formula	symmetry	system	method	result	expt.
orthorhombic Mn₆B₅C	Amm2, No. 38	-	r2SCAN	energy of formation -0.33 eV/atom	-
Zn7CrTa16O48	Cmmm	(001) surface	r2SCAN	surface energy 1.40 J/m2	-
tetragonal CsPt₅Ga₈	P4/mmm, No. 123	-	r2SCAN	net moment 0.00 μB/atom	-
hexagonal Al₄W₃N₈	P6₃/mmc, No. 194	-	r2SCAN	energy of formation -0.84 eV/atom	-
RaNi4O8	R-3m	-	r2SCAN+U	computed least direct gap 0.45 eV	-
SmTlSi	Cmcm	-	r2SCAN+rVV10	energy of formation -0.55 eV/atom	-
trigonal MnAu₃Sn₄	P3m1, No. 156	-	r2SCAN	volume 23.2 Å³/atom	-
orthorhombic HgCd₂BeO₄	Pmn2₁, No. 31	neutral vacant cadmium site (Va_Cd)	r2SCAN	change of the net moment by a vacancy 0.00 μB	-
hexagonal ZrFeP	P6̄2m, No. 189	-	r2SCAN	volume 14.5 Å³/atom	-
orthorhombic TiTa₂ON₄	Cmcm, No. 63	-	HSE06	net moment 0.00 μB/atom	-
orthorhombic YScO₃	Pnma, No. 62	-	G0W0 with the Bethe-Salpeter equation (from r2SCAN)	computed optical gap by G0W0 and the Bethe-Salpeter equation 6.38 eV; energy of the lowest direct exciton by G0W0 and the Bethe-Salpeter equation 6.42 eV; computed binding energy of the exciton that the optical gap counts 0.74 eV	YScO3 (phase not stated): band gap = 5.8 eV (film, co-sputtered on Ge)
rhombohedral CuNbO₃	R3c, No. 161	-	r2SCAN	density 6.12 g/cm³; energy above competing phases 79 meV/atom; cohesive energy 5.87 eV/atom	-